First-principles data

Calculations on Ta3Mo4 [I4/mmm] with r²SCAN-L yield an electronic DOS in a window of about ±0.2 eV centered on the Fermi energy of 0.537 states/eV per atom.
Calculations on rhodium germanide (Rh8Ge) [No. 139] (+3% biaxial strain parallel to (110), zero out-of-plane strain) with r²SCAN+rVV10 yield an electronic DOS in a window of about ±0.2 eV centered on the Fermi energy of 1.523 states/eV per atom.
Calculations on GeSi6C [No. 38] (+0.75% strain applied along the [001] axis) with optB86b-vdW yield an electronic DOS in a window of about ±0.2 eV centered on the Fermi energy of 0.088 states/eV per atom.
With WC, we obtain for intermetallic MnCo [No. 221] (+4.5% strain applied along the [001] axis) an electronic DOS in a window of about ±0.2 eV centered on the Fermi energy of 0.929 states/eV per atom, a mean Fermi velocity ⟨v_F⟩ of 3.056 10⁵ m/s, a spin polarization P close to the Fermi level of 81.18 % and a maximum spin magnetic moment on a single atom of 2.706 Bohr magnetons.
Calculations on intermetallic Mg3GaSn4 [No. 47] (ε_biax = -0.5% in the (001) plane) with LDA yield an electronic DOS in a window of about ±0.2 eV centered on the Fermi energy of 0.433 states/eV per atom.
With optB88-vdW, we obtain for intermetallic V4Mo3Ru2 [No. 164] (under an applied pressure of 8 GPa) an electronic DOS in a window of about ±0.2 eV centered on the Fermi energy of 0.709 states/eV per atom.
With r²SCAN, we obtain for intermetallic FeIn2 [No. 70] (fixed OsIn2 cell) an electronic DOS in a window of about ±0.2 eV centered on the Fermi energy of 0.576 states/eV per atom, a spin polarization P close to the Fermi level of -39.18 % and a maximum spin magnetic moment on a single atom of 2.622 Bohr magnetons.
With MVS, we obtain for intermetallic Ta4MoIr3 [No. 139] an electronic DOS in a window of about ±0.2 eV centered on the Fermi energy of 0.844 states/eV per atom.
With r²SCAN+SOC, we obtain for lanthanum indium oxide (La2InO2) [No. 139] (ε_biax = -0.8% in the (001) plane) an electronic DOS in a window of about ±0.2 eV centered on the Fermi energy of 0.826 states/eV per atom, a strain energy per atom of 0.589 meV/atom and an average of the two in-plane principal stresses (tension taken as positive) of -0.865 GPa.
With GGA-PBEsol, we obtain for Sr2WO4 [I4/mmm] an electronic DOS in a window of about ±0.2 eV centered on the Fermi energy of 0.333 states/eV per atom, an arithmetic mean of the Voigt and Reuss shear moduli of 71.59 GPa, a Young's modulus E in the Hill approximation of 186.4 GPa, a c11 of 347.4 GPa, a c12 of 66.70 GPa and a c13 of 86.84 GPa.
With r²SCAN+rVV10, we obtain for Ta2TiSi2C5 [P3m1] (at 5 GPa) an electronic DOS in a window of about ±0.2 eV centered on the Fermi energy of 0.305 states/eV per atom.
Calculations on Pd3Ti3Si2Ge [No. 174] with LDA yield an electronic DOS in a window of about ±0.2 eV centered on the Fermi energy of 0.539 states/eV per atom.
With GGA-PBEsol, we obtain for zirconium zinc carbide (Zr5Zn2C3) [No. 166] an electronic DOS in a window of about ±0.2 eV centered on the Fermi energy of 0.616 states/eV per atom.
Calculations on δ′-Ti2N (+1.2% strain applied along the [001] axis) with GGA-PBEsol yield an electronic DOS in a window of about ±0.2 eV centered on the Fermi energy of 0.404 states/eV per atom, a strain energy per atom of 1.419 meV/atom and a uniaxial stress (+ tensile, − compressive) of 3.307 GPa.
Calculations on intermetallic Mg2ZnAl [No. 194] with WC yield an electronic DOS in a window of about ±0.2 eV centered on the Fermi energy of 0.334 states/eV per atom.
Calculations on Hf4MnFe3 [P4/mmm] with GGA-PBEsol yield an electronic DOS in a window of about ±0.2 eV centered on the Fermi energy of 0.616 states/eV per atom and a maximum spin magnetic moment on a single atom of 0.000 Bohr magnetons.
With HSE06, we obtain for iron boride (Fe5B2) [No. 65] an electronic DOS in a window of about ±0.2 eV centered on the Fermi energy of 0.261 states/eV per atom, a spin polarization P close to the Fermi level of -27.27 % and a maximum spin magnetic moment on a single atom of 3.039 Bohr magnetons.
With r²SCAN, we obtain for Pb2TiBiSe6 [R-3] (-3% biaxial strain in the (0001) plane, other dimensions held) an electronic DOS in a window of about ±0.2 eV centered on the Fermi energy of 0.463 states/eV per atom, a strain energy per atom of 15.62 meV/atom and an average of the two in-plane principal stresses (tension taken as positive) of -2.937 GPa.
Calculations on HfTi5C4 [P3m1] (at 4 GPa) with LDA yield an electronic DOS in a window of about ±0.2 eV centered on the Fermi energy of 0.335 states/eV per atom.
With LDA, we obtain for intermetallic ZrPdAuIn [No. 216] (ε_biax = -1% in the (111) plane) an electronic DOS in a window of about ±0.2 eV centered on the Fermi energy of 0.447 states/eV per atom and a mean Fermi velocity ⟨v_F⟩ of 5.770 10⁵ m/s.
Calculations on intermetallic V2NbCu3 [No. 123] (fixed V2NbIr3 cell) with GGA-PBEsol yield an electronic DOS in a window of about ±0.2 eV centered on the Fermi energy of 1.249 states/eV per atom, an arithmetic mean of the Voigt and Reuss shear moduli of 44.79 GPa, a Young's modulus E in the Hill approximation of 119.9 GPa, a c11 of 147.2 GPa, a c12 of 98.66 GPa and a c13 of 116.0 GPa.
With HSE12s, we obtain for Hf2TlC [P63/mmc] (-3% uniaxial strain along [0001]) an electronic DOS in a window of about ±0.2 eV centered on the Fermi energy of 0.188 states/eV per atom.
Calculations on intermetallic ScAgZnAl [No. 216] with HSE06 yield an electronic DOS in a window of about ±0.2 eV centered on the Fermi energy of 0.257 states/eV per atom, a mean Fermi velocity ⟨v_F⟩ of 9.467 10⁵ m/s, an arithmetic mean of the Voigt and Reuss shear moduli of 37.65 GPa, a Young's modulus E in the Hill approximation of 99.46 GPa, a c11 of 117.0 GPa and a c12 of 80.35 GPa.
With GGA-PBEsol, we obtain for intermetallic NbVRh6 [No. 187] (fixed NbVNi6 cell) an electronic DOS in a window of about ±0.2 eV centered on the Fermi energy of 0.476 states/eV per atom.
Calculations on Co2RuSi2 [R3m] (on the lattice of Co2NiSi2) with HISS yield an electronic DOS in a window of about ±0.2 eV centered on the Fermi energy of 0.222 states/eV per atom, a spin polarization P close to the Fermi level of -20.77 % and a maximum spin magnetic moment on a single atom of 1.409 Bohr magnetons.
Calculations on lanthanum iron germanide (La3Fe2Ge2) [No. 71] with HSE03+SOC yield an electronic DOS in a window of about ±0.2 eV centered on the Fermi energy of 0.513 states/eV per atom.
With r²SCAN, we obtain for intermetallic PtAuPb2 [No. 164] an electronic DOS in a window of about ±0.2 eV centered on the Fermi energy of 0.439 states/eV per atom and a mean Fermi velocity ⟨v_F⟩ of 8.691 10⁵ m/s.
With GAM, we obtain for intermetallic TiIr2Ni [No. 119] (fixed TiCo2Ni cell) an electronic DOS in a window of about ±0.2 eV centered on the Fermi energy of 1.178 states/eV per atom, a mean Fermi velocity ⟨v_F⟩ of 2.075 10⁵ m/s and a maximum spin magnetic moment on a single atom of 0.000 Bohr magnetons.
With GGA-PBEsol, we obtain for intermetallic LiTaPt2 [No. 123] an electronic DOS in a window of about ±0.2 eV centered on the Fermi energy of 0.535 states/eV per atom, an arithmetic mean of the Voigt and Reuss shear moduli of 86.19 GPa, a Young's modulus E in the Hill approximation of 216.8 GPa, a c11 of 292.9 GPa, a c12 of 105.4 GPa and a c13 of 103.6 GPa.
Calculations on Ni2AgCu2In [P-6m2] with r²SCAN yield an electronic DOS in a window of about ±0.2 eV centered on the Fermi energy of 0.491 states/eV per atom.
With GGA-PBEsol, we obtain for PtCoGeSi3 [No. 160] an electronic DOS in a window of about ±0.2 eV centered on the Fermi energy of 0.212 states/eV per atom, an arithmetic mean of the Voigt and Reuss shear moduli of 44.89 GPa, a Young's modulus E in the Hill approximation of 123.3 GPa, a c11 of 230.6 GPa, a c12 of 113.1 GPa and a c13 of 142.1 GPa.
Calculations on ZrRu5Si4 [P4/mmm] (+2.25% shear strain between [001] and [100]) with GGA-PBEsol yield an electronic DOS in a window of about ±0.2 eV centered on the Fermi energy of 0.396 states/eV per atom, a strain energy per atom of 0.727 meV/atom and a tangential stress of 0.914 GPa.